NaGe2N3 (space group Cmc21) by a calculation of effective masses (r2SCAN on HSE06's structure, without spin-orbit coupling) => VB1–VB2 splitting at the VBM 0.06 eV
Ca<sub>2</sub>PN<sub>3</sub> (space group Cmce) by a calculation of effective masses (r2SCAN on HSE06's structure, without spin-orbit coupling) => VB1–VB2 splitting at the VBM 0.06 eV
Zn<sub>5</sub>SeS<sub>4</sub> (space group I-4m2) by a calculation of effective masses (r2SCAN on HSE06's structure, without spin-orbit coupling) => VB1–VB2 splitting at the VBM 0.00 eV
stannite CuZn<sub>2</sub>GaSe<sub>4</sub> by a calculation of effective masses (r2SCAN on HSE06's structure, without spin-orbit coupling) => VB1–VB2 splitting at the VBM 0.08 eV
HgP<sub>2</sub> (space group P6<sub>3</sub>/mmc) by r2SCAN meta-GGA => VB1–VB2 splitting at the VBM 0.72 eV
orthorhombic barium orthosilicate by a calculation of effective masses (r2SCAN on HSE06's structure, without spin-orbit coupling) => VB1–VB2 splitting at the VBM 0.12 eV
Ag<sub>3</sub>CuS<sub>2</sub> (space group I4<sub>1</sub>/a) by a calculation of effective masses (r2SCAN on HSE06's structure, without spin-orbit coupling) => VB1–VB2 splitting at the VBM 0.15 eV
CuIn<sub>2</sub>PS<sub>2</sub> (space group I-4m2) by a calculation of effective masses (r2SCAN on HSE06's structure, without spin-orbit coupling) => VB1–VB2 splitting at the VBM 0.02 eV
HgGa2Se2 (space group R-3m) by r2SCAN meta-GGA => VB1–VB2 splitting at the VBM 1.18 eV
NaTlO<sub>2</sub> (space group R-3m) by r2SCAN meta-GGA => VB1–VB2 splitting at the VBM 0.00 eV